An O atom (of a hydroxyl; neighbours Ga at 1.89 Å (which has 4 O), Zn at 1.97 Å (4 O); H at 0.966 Å; 0.97 Å from the defect) at an O vacancy holding two H (charge +2; as one H on metal and a hydroxyl; the missing O was bonded to 2 Ga and 1 Zn; nearest metals Ga at 1.7 Å, Ga at 1.9 Å, In at 4.0 Å, Ga at 4.0 Å and Zn at 4.2 Å) in low-density a-InGaZnO₄ (ρ = 5.24 g/cm³) was studied in LAK on r2SCAN geometries (remark: such values missed their lab check; a learned potential made the glass), where its NQCC C_Q for ¹⁷O equals 7.45 MHz and its η_Q equals 0.85.